the decomposition of surface-bound RuF₅ to surface-bound RuF₄ and F on Ru(0001) with 13.8 coadsorbed Al atoms per nm² (1.02 nm² cell) was studied in harmonic transition-state theory on optB88-vdW//rev-vdW-DF2 (remark: the same calculation in rev-vdW-DF2 missed its lab check on clean surfaces' barriers; may be too fast, as any rise to the separated fragments isn't counted; further bonds break past the saddle), where its log10 of the probability of reaction per surface impingement from the gas at 300 °C equals 0.0.